Crystal, System, Theory, Remark, Result
V_O–H complex near the a-Al2O3/β-Ga2O3(-201) interface, "z = 3.1 Å into amorphous Al2O3, with z = 0 at interface 1", TASK, one site in one model; one charge is only metastable; the passivant doesn't stay bonded at the defect; the same calculation in HSE06 missed its lab check, thermodynamic transition level ε(+2/+1) relative to the β-Ga2O3 VBM -0.14 eV
C on O's site near the interface of amorphous SiO2 on β-Ga2O3(-201), distance into β-Ga2O3 from interface 1: 3.2 Å, DFT-r2SCAN, one site in one model; one charge is only metastable; includes a wider rearrangement of the stack; an unsure charge correction; the same calculation in HSE06 missed its lab check, thermodynamic transition level ε(+5/+4) relative to the β-Ga2O3 VBM -0.31 eV; thermodynamic transition level ε(+4/+3) relative to the β-Ga2O3 VBM 3.55 eV